Computed values

With PET-OMat-S (machine-learned potential), we obtain for Ta4WMo3N8 (C2/m) (remark: without LO-TO splitting) a highest zone-center phonon frequency of 595 cm-1.
With HSE06, we obtain for a sheet of ZrSnS2Se2 (+3% biaxial strain in its plane) an ionization energy of 6.70 eV.